Simulation summary

formula, system, functional, remark, result
α-cristobalite SiO2(101) with 4.9 single silanols per nm², "reaction B-O-H* + ZrCl4 → B-O-ZrCl3* + HCl (next cycle's ligand exchange; following O-H* + BCl3 → O-BCl2* + HCl and then O-BCl2* + H2O → O-BCl(OH)* + HCl and then O-BCl(OH)* + H2O → O-B(OH)2* + HCl; the grafted B is bonded to one O of the surface), 1.63 nm² cell", HSE06-D3(BJ)//r2SCAN+rVV10, -, calculated gap between the highest occupied and lowest unoccupied levels of the unreacted thin slab (surface states included) 7.70 eV; slab HOMO energy vs. vacuum before reaction -8.97 eV; energy of the slab's lowest unoccupied state relative to the vacuum level before reaction -1.27 eV; calculated electronic gap of the thin slab model with its surface states in the TS structure 5.72 eV; calculated thin-slab band gap including surface states after the reaction and removal of any gaseous product 5.88 eV; highest occupied level of the slab relative to the vacuum level after the reaction and removal of any gaseous product -8.82 eV
"Si(110), with one H on each top Si atom", "etch step (*Si)(*SiH)2SiH + H(g) → Si-H-Si, with the radical bridging the two atoms whose bond has parted (H• breaking the Si-Si chain bond), 1.25 nm² cell", r2SCAN+rVV10, "its k-points omit Γ, so the gap may be too wide", "calculated gap between the highest occupied and lowest unoccupied levels of the thin slab before reaction, including surface states 2.07 eV; calculated thin-slab band gap including surface states after the reaction step and removal of any gaseous product 0.61 eV"